compound	system	theory	remark	result
gas-phase reaction e + TiCl(OH)2 → OH⁺ + TiCl(OH) + 2e	-	r²SCAN-D4//ωB97X-D3(BJ)	not checked against measurements	thermochemical threshold at 0 K 18.07 eV
InGaZnO4 (amorphous)	O atom (neighbours Zn at 1.92 Å (which has 4 O), In at 2.08 Å (5 O), In at 2.08 Å (5 O); 3.91 Å from the defect) at an O vacancy (charge 0; the missing O was bonded to 2 In and 2 Zn; nearest metals In at 1.4 Å, Zn at 1.8 Å, In at 2.4 Å, Zn at 2.8 Å and In at 3.8 Å)	r²SCAN with half a core hole	such values missed their lab check; a learned potential made the glass	O K-edge XAS onset shift vs. the same atom in the defect-free structure -0.55 eV; O K-edge absorption centroid shift relative to the same atom without the defect -0.38 eV
amorphous SiO2 surface bearing 4.1 OH groups per nm²	reaction O-H* + Hf(NEtMe)4 → O-Hf(NEtMe)3* + HNEtMe (Hf(NEtMe)4 = tetrakis(ethylmethylamido)hafnium) at a full inhibitor layer of acetic acid (bound by AcOH + OH* → C2H3O2* + H2O; 3.4 per nm²), at a gas pressure of 10 Pa, in a 1.45 nm² simulation cell	transition-state theory on r²SCAN+rVV10	not checked against measurements; from a constrained structure, not a true saddle; one patch of a glass that a learned potential made; the slab has a lower form; with estimated vibrations	Arrhenius Ea of the reaction from the adsorbed state at 250 °C 0.52 eV; log10 of the pre-exponential factor for the reaction from the adsorbed state in s⁻¹ at 250 °C 13.1; lg(k/s⁻¹) for the reaction starting from the adsorbed state, 250 °C 8.0; decadic logarithm of the reverse reaction rate constant, k in s⁻¹, at 250 °C 4.9; base-10 logarithm of the reactive sticking coefficient, 250 °C -8.1
polar orthorhombic (Pca21) HfO2	(001) film at +3% in-plane biaxial strain, single-domain switching, cross-plane oxygen motion through Pbcm	LDA	not checked against measurements	energy barrier to polarisation reversal, ΔEb 154.5 meV per formula unit; ½ΔP on switching, c-axis component 70.4 μC/cm²
reaction 3/2 Ir(s) + O3(g) → 3/2 IrO2(s)	-	RPBE//rev-vdW-DF2	not checked against measurements	reaction energy (electronic) -4.19 eV; Gibbs free energy of reaction at 200 °C and 1 bar partial pressure of each gas -3.04 eV; Gibbs free energy of reaction at 300 °C and 1 bar partial pressure of each gas -2.82 eV; Gibbs free energy of reaction at 400 °C and 1 bar partial pressure of each gas -2.60 eV
loss of one H atom from adsorbed CH3CH(CH3)N to the Al/Ni-terminated NiAl(110) surface, leaving CH3C(CH3)N* and H*	-	harmonic transition-state theory on r²SCAN+rVV10//rev-vdW-DF2	the same calculation in rev-vdW-DF2 missed its lab check on barriers	lg(k_fwd/s⁻¹) at 200 °C 5.9; lg(k_fwd/s⁻¹) at 300 °C 7.1; lg(k_fwd/s⁻¹) at 400 °C 8.0; 300 °C reverse rate constant per site at unit coverages, log10(k/s⁻¹) 7.0
Al-doped Σ9 (221)[1-10] symmetric tilt grain boundary in bcc Mo	taking the place of molybdenum atoms, 1.12 solute atoms per square nanometre	r2SCAN	-	minimum Al-Mo internuclear distance 2.45 Å; Bader charge on the aluminum solute 1.24 e; Δδn (normal expansion, relative to clean GB) -0.02 Å
InP (indium(III) phosphide)	point defect Hf_In, charge state +1, free-carrier scattering neglected, defect concentration 1 × 10²⁰ cm⁻³	HSE06 (partly with r²SCAN force constants) + T-matrix and Boltzmann transport	the same calculation in r2SCAN missed its lab check on dopants that give free carriers; the defect's scattering is probably a little low	LTC at 300 K with the defect modelled solely by changes in interatomic force constants 37.2 W/m·K
substitutional B on the Ru site in amorphous Ru50Ta50	site-averaged	RPBE on r²SCAN geometries	the same calculation in r2SCAN missed its lab check; a learned potential made the glass; some hops differ from the host atom's; only 2 sites gave a value; sites were chosen for an easy hop of the host's atom	ΔEa vs Ru self-diffusion, vacancy hop (barrier difference − binding) 0.38 eV
Br atom transfer from adsorbed SiBrCl2 to the Si-terminated Mo5Si3(110) surface, leaving SiCl2*	-	optB88-vdW//rev-vdW-DF2	not checked against measurements	ΔEr (each adsorbed species calculated separately) -0.98 eV
Al interstitial in a-ZnSnO3	charge state +3, EF at midgap, averaged over the lowest-energy site of each cell	r2SCAN	not checked against measurements; a learned potential made the glass	dissolution energy relative to bulk Al -6.45 eV; solution energy relative to a free aluminum atom -10.03 eV
the second intermediate in the aqueous cleavage of the Ge-Si bond of Ge(SiH3)(OH)2-SiH3 (a cluster model of SiGe) by F⁻	no further explicit waters, etchant at 1 mol/L, associative path; at this point: with the bond broken and a new group on the center	ωB97M-V/SMD//B3LYP-D4	-	IAO partial charge of the central Ge 1.37 e; net atomic charge of the leaving Si from IAO population analysis -0.29 e; WBI of the newly formed Ge–F bond 0.57
the gas-phase dissociation MgH(NH2)⁺ → MgH + NH2⁺	-	ωB97M-V//ωB97X-D3(BJ)	not checked against measurements	D(0 K) 6.21 eV
clean (-111) face of ZrO2 in the monoclinic phase	O atom (in HO2; bonded to O, and to 2 Zr of the surface) of reacted H2O2 (split into HO2 (on Zr) and H (on O)), adsorbed at a surface density of 0.75 × 10¹⁴ per cm²	HSE06 ΔSCF on r²SCAN+rVV10 geometries	its lab check passed, but had no case like this; other products may be lower; less sure, as electrons probably drifted into a level that the hole pulls down	oxygen 1s ionisation energy referred to the adsorbate-free surface's vacuum level after calibration against a single measured line 537.32 eV; O 1s core-level shift with respect to the substrate line 2.14 eV
AlN (aluminum nitride)	N_i–N_i, most favourable atomic arrangement for each defect charge	DD-r²SCAN	not checked against measurements	lowest principal value of the elastic dipole tensor for q = +2, EF = E_VBM (positive = expansive) 16.3 eV; intermediate principal double-force moment of the defect (elastic dipole, positive = expansive), charge +2, Fermi level at the top of the valence band 24.4 eV; largest principal value of the elastic dipole tensor in charge state +2 with the Fermi level at the VBM (positive for lattice expansion) 34.5 eV
amorphous Ta2O5 surface bearing 4.7 OH groups per nm²	MoO2Cl2 adsorbed on a full inhibitor layer of ethanol (bound by EtOH + OH* → C2H5O* + H2O; 4.7 per nm²), less one molecule per cell,, surface cell area 1.27 nm²	transition-state theory on rev-vdW-DF2//r²SCAN+rVV10	not checked against measurements; one patch of a glass that a learned potential made; the slab has a lower form; with estimated vibrations	Arrhenius desorption activation energy of the intact molecule at 400 °C 0.88 eV; common logarithm of k_des in s⁻¹ for the molecularly adsorbed species leaving intact at 250 °C 10.3; common logarithm of k_des in s⁻¹ for the molecularly adsorbed species leaving intact at 400 °C 12.2
one Ca atom on free-standing monolayer 1H-NbS2 with two S vacancies, one in each face and as close as they can be	-	rev-vdW-DF2	not checked against measurements; a trap on the path costs more to leave	through-plane migration barrier across the sheet from the landing site 2.67 eV
bare c(4×4)β-reconstructed GaAs(001) surface	reaction Ga(C2H5)3(g) → Ga(C2H5)2* + C2H5* (dissociative adsorption) at the two atoms of one dimer (bare As and bare As), dimer at the centre of its block, simulation cell of 1.28 nm²	transition-state theory on r²SCAN+rVV10	this method missed its lab check on barriers	lg(k/s⁻¹), adsorbed state → TS, at 400 °C 2.1; lg(k/s⁻¹), adsorbed state → TS, at 550 °C 3.9; lg(k/s⁻¹), adsorbed state → TS, at 700 °C 5.2
Al substituting for Cu at the non-ground-state (metastable) Σ5 (310)[001] symmetric tilt boundary in θ-CuAl2	a single antisite in a boundary cell of area 0.91 nm²	PBEsol	not checked against measurements	solute segregation energy to the energetically preferred site from a substitutional site in bulk CuAl2 (negative if bound) -0.29 eV
CCHCHC(O)CHC* → CHCHC* + CCHCO* on Ru(10-15)	-	optB88-vdW//rev-vdW-DF2	the same calculation in rev-vdW-DF2 missed its lab check	intrinsic activation energy of the surface step, from the adsorbed reactant 0.58 eV
(001)-oriented TiO2/HfO2 superlattice in the rutile structure	3 and 1 cation planes in turn, stress-free, space group Imma, the ideal rutile cell's axes a ≤ b	PBEsol on r²SCAN+rVV10 geometries	not checked against measurements	a-axis Born effective charge averaged over the Ti atoms 5.81 e; average Z*bb(Ti) 5.81 e; mean Z*cc(Ti) 6.99 e; a-axis Born effective charge averaged over the Hf atoms 5.71 e; average Z*bb(Hf) 5.71 e; mean Z*cc(Hf) 7.04 e
Ce-doped polar orthorhombic ZrO2 (Pca2₁) with Ce on 25% of cation sites	fully relaxed, single Zr24Ce8O64 SQS	r²SCAN+rVV10	the polar phase is strongly distorted	mean Born dynamical charge of Ce 5.56 e; mean Born dynamical charge of Zr 5.50 e; mean Born dynamical charge of O -2.76 e
Al in place of one Si atom 5.0 Å below the Ni/Si-terminated NiSi(010) surface	axes b < a < c	BEEF-vdW on rescaled rev-vdW-DF2 geometries	the same calculation in rev-vdW-DF2 missed its lab check on pure metals	formation energy of substitutional Al on the Si site (referenced to the elemental solids) -0.05 eV
pristine platinum (111) surface	one impact of a neutral 6.8 eV Xe atom, at peak projectile force in an impact at 45° to the surface normal on a slab at 0 K, incoming line at perpendicular distances of 1.63 and 1.95 Å from two uppermost Pt atoms	r²SCAN+rVV10 on r²SCAN geometries	not checked against measurements; one trajectory, not a mean	PE vs. resting slab + distant projectile 2.35 eV
Si(100)(2×1)-F, one F atop each dimer atom	etch step (*Si)2(*SiF)Si• + CHF3(g) → (*Si)2(*SiF)SiF + CHF2(g) (the dangling bond taking F from CHF3), 1.18 nm² supercell	HSE06-D3(BJ)//r²SCAN+rVV10	this method missed its lab check on barriers; its electronic state is in doubt; semilocal DFT tends to lower or remove radicals' barriers	forward activation barrier starting from the adsorbed reactant 1.16 eV; energy of the transition state relative to the isolated reactants 0.93 eV; ETS − E_products(ads) 1.29 eV; largest cumulative energy rise from any state to a later one on the reaction and desorption pathway 1.16 eV
loss of H⁺ from the C10H9N2⁺ cation to give neutral C10H8N2 in water	ligand, in any protonation state: 2,2′-bipyridine	LC-ωPBE-D3(BJ)/SMD//B3LYP-D4 with no outer waters and a literature proton hydration energy	the same calculation in ωB97M-V/SMD missed its lab check; the method's mean absolute error on like measurements is 3.8 log units	−log₁₀ Ka (T = 25 °C) 8.1
amorphous Al2O3 surface bearing 7.2 OH groups per nm²	reaction PCl3 → PCl2(HO)* + Cl* (in which its P-Cl bond parts, with what it took from the surface in brackets), at a gas pressure of 10 Pa, in a 1.11 nm² simulation cell	transition-state theory on ωB97M-V//r²SCAN+rVV10	r2SCAN+rVV10 missed its lab check on sticking probabilities; includes a surface proton's move; no saddle was found; one patch of a glass that a learned potential made; the slab has a lower form	base-10 logarithm of the per-site forward rate in s⁻¹ at 250 °C, assuming no reverse reaction 4.3
rutile-phase TiO2 with 1 substitutional Zr on the Ti sublattice per 8-formula-unit supercell	stress-free, space group C2/m, the ideal rutile cell's axes a ≤ b	PBEsol	not checked against measurements	a-axis lattice constant 4.634 Å; unit cell parameter b 4.634 Å; lattice constant c 2.981 Å; volume per formula unit 32.01 Å3; largest cell-angle deviation Δθ_max from 90° 0.8 deg
8-cation-layer CeO2(110) slab (fluorite, Fm-3m) in vacuum	after replacement of 2 O with 2 NH per 42 Å² on each of the two surfaces	HSE06 on r²SCAN+rVV10 geometries	this method missed its lab check; sensitive to the arrangement of H; the k-mesh can miss a band edge	E_vac − E_VBM(bulk) averaged over both surfaces 6.21 eV
H diffusion along the Σ7(321)[-111] STGB in fcc Rh	-	r2SCAN	this method missed its lab check	E_seg relative to the most stable bulk Rh site (negative = bound) -0.27 eV
gas-phase reaction ZnCl(iPr-amd) → ZnCl + iPr-amd	iPr-amd: N,N'-diisopropylacetamidinato	ωB97M(2)//PBE0-D3(BJ)	not checked against measurements	BDE at 298 K 379.7 kJ mol⁻¹
gas-phase dissociative electron attachment e⁻ + BF3(NCMe) → BF2(NCMe)⁻ + F	NCMe: acetonitrile	B2GP-PLYP-D3(BJ)//ωB97X-D3(BJ)	not checked against measurements	thermochemical threshold at 0 K 4.92 eV